DFT results

Formula, Symmetry, System, Method, Remark, Result
V2TeO7, P212121, -, r²SCAN, -, V/N 16.7 A^3/atom
Ag₂ZnTiS₄, "I4̄, No. 82", -, HSE06, -, calculated VBM–CBM gap 2.11 eV
Ra₃(AsO₄)₂, "P3̄m1, No. 164", -, r²SCAN, -, calculated VBM–CBM gap 4.74 eV
Hf3Ti2TaPd8, P4/mmm, -, r²SCAN, -, calculated VBM–CBM gap 0.00 eV
MgHfAs₂, "P3̄m1, No. 164", -, r²SCAN, -, V/N 20.6 A^3/atom
BeSc₂GeS₆, "P2₁/c, No. 14", -, r²SCAN, -, crystal density 2.77 g/cm^3; decomposition energy (negative if stable) 54 meV/atom; E_coh 4.76 eV per atom
K₂Y₄Sn₂S₁₁, "P4/ncc, No. 130", -, HSE06, -, calculated min. direct gap 2.38 eV; calculated band gap including spin-orbit coupling 2.37 eV
NbPt₇B, "P4/mcc, No. 124", -, r²SCAN+rVV10, -, total magnetic moment per atom 0.00 μB per atom
CaLu₅Sc₅SiO₁₈, "Pmc2₁, No. 26", -, r²SCAN0, -, total magnetic moment per atom 0.00 μB per atom
Rb₂Lu₂Ti₃O₁₀, "P2₁/c, No. 14", -, r²SCAN, -, calculated VBM–CBM gap 2.70 eV
Li₁₂AuZr₄Nb₃Te₈O₄₈, "P1, No. 1", -, r²SCANh, -, formation energy -1.99 eV per atom
GaAl₂Sb₃, "Cc, No. 9", -, G0W0 from r²SCAN (with r²SCAN's spin-orbit coupling added), -, calculated direct QP gap (G₀W₀+SOC) 1.56 eV; calculated G0W0+SOC direct–fundamental gap difference 0.00 eV
NiAs-type BaO, "P6₃/mmc, No. 194", (101̄2) surface, r²SCAN, perhaps lowered by a distortion, surface energy per unit area 0.56 J m⁻²
Nb₃Mo₃Te₈, "R3, No. 146", -, r²SCAN+rVV10, -, crystal density 7.14 g/cm^3; decomposition energy (negative if stable) 65 meV/atom; E_coh 4.53 eV per atom; Fermi-level density of states 0.46 per eV per atom
CeTbSe₃, "Fddd, No. 70", -, HSE06, 4f levels left out, calculated VBM–CBM gap 2.40 eV
LiAs₃O₈, "P2/c, No. 13", -, r²SCAN+rVV10, -, total magnetic moment per atom 0.00 μB per atom
TaNb₂O₆, "P4₂/mnm, No. 136", (102) surface, r²SCAN, -, surface energy per unit area 1.19 J m⁻²
LiY4AlSi2, I4/mcm, -, r²SCAN, -, crystal density 3.81 g/cm^3; decomposition energy (negative if stable) 35 meV/atom; E_coh 4.47 eV per atom; Fermi-level density of states 0.64 per eV per atom
Si15O8N14, Cmc21, start: r²SCAN, GW (G0W0 from r²SCAN), -, calculated VBM–CBM gap 2.07 eV
WMn₄Sb₄, "I4/m, No. 87", -, r²SCAN, -, total magnetic moment per atom 0.00 μB per atom
Sr₂Ca₃F₁₀, "R3̄m, No. 166", -, r²SCAN, -, crystal density 3.58 g/cm^3; decomposition energy (negative if stable) 52 meV/atom; E_coh 5.42 eV per atom
LaCo₅Si₃, "Cmcm, No. 63", -, r²SCAN, -, crystal density 6.80 g/cm^3; decomposition energy (negative if stable) 20 meV/atom; E_coh 5.08 eV per atom; Fermi-level density of states 0.40 per eV per atom
Mg₂GaPN₄, "Pmn2₁, No. 31", -, "HSE06 with spin-orbit coupling where it matters, at 300 K", -, n-type DOS effective mass md* at the HSE06 level 0.34 m_e
Ti₂Ga₂O, "R3̄m, No. 166", -, r²SCAN, -, calculated VBM–CBM gap 0.00 eV